Simulation summary

| Crystal | Symmetry | Method | Remark | ΔE_f [eV per atom] | experiment |
|---|---|---|---|---|---|
| TlCu2Bi | Pmmn | r²SCAN | - | 0.17 | - |
| LiSbS | P2_1/m | LDA | - | -0.79 | - |
| CdBe4S4Se | R3m | PET-MAD-S 1.6 (machine-learned potential) | - | -1.01 | - |
| vacancy-ordered double perovskite Rb2TiBr6 | - | r²SCAN | - | -1.83 | formation enthalpy -1517 kJ/mol |
| Ca3Al2Se6 | R3 | rSCAN | doubtful: it includes the strain energy of another functional's geometry | -1.56 | - |
| Cu2GaBS4 | I-42m | PBEsol | - | -0.49 | - |
| V2Pd5Rh | I4/mmm | vdW-DF2 | - | -0.17 | - |
| K4NiSb2S8 | P-1 | WC | doubtful: it includes the strain energy of another functional's geometry | -0.68 | - |
| As2Al2N3P | Pmm2 | PBEsol | - | -0.07 | - |
| BaSrMgIn | F-43m | r2SCAN+rVV10 | doubtful: it includes the strain energy of another functional's geometry | -0.32 | - |
| Au2Al | Cmc21 | r2SCAN-L | doubtful: it includes the strain energy of another functional's geometry | -0.25 | Au2Al (γ): formation enthalpy -104.7 kJ/mol, or -0.3617 eV/atom |
| LiTiRhSi | F-43m | AM05 | - | -0.83 | - |
| Ti3Si | Pm-3m | HSE06 | doubtful: it includes the strain energy of another functional's geometry | -0.44 | - |
| Ga4PBiSb2 | Pmm2 | LDA | - | -0.14 | - |
| NaMgAs | P-6m2 | LDA | - | -0.43 | - |
| VZr2S6 | P-31m | r²SCAN | doubtful: it includes the strain energy of another functional's geometry | -1.49 | - |
| Zn5S2Te3 | Imm2 | LDA | doubtful: it includes the strain energy of another functional's geometry | -0.53 | - |
| Sc2CoPd | P4/mmm | optB88-vdW | - | -0.70 | - |
| InAsS4 | I-4 | LDA | doubtful: it includes the strain energy of another functional's geometry | -0.26 | - |
| Sr2RhZn | Amm2 | SCAN | doubtful: it includes the strain energy of another functional's geometry | -0.34 | - |
| TaRh2Cu | Fm-3m | SevenNet-l3i5 (machine-learned potential) | - | -0.46 | - |
| V5Fe | Cmmm | RPA@r2SCAN | - | -0.11 | - |
| MgZn3Sn4As8 | P1 | vdW-DF3-opt2 | doubtful: it includes the strain energy of another functional's geometry | -0.17 | - |
| Rh5Ni | P4/mmm | MACE-MPA-0 (machine-learned potential) | - | 0.02 | - |
| Ti3C2N | I4/mmm | r²SCAN | - | -1.39 | - |
| WRh2 | Immm | PBEsol | - | -0.20 | - |
| HfIrPtNi | Pmmm | HSE06 | - | -0.95 | - |
| ScInN2 | Pmma | r²SCAN | doubtful: it includes the strain energy of another functional's geometry | -1.02 | - |
| Ni5InTe | P4/mmm | optB86b-vdW | - | -0.05 | - |
| PN2F5 | Immm | LDA | doubtful: it includes the strain energy of another functional's geometry | -2.02 | - |
| In2Al5As4Bi3 | R3m | HSE06 | - | -0.26 | - |
| Ag3CuIn2 | Pm | r²SCAN | - | 0.00 | - |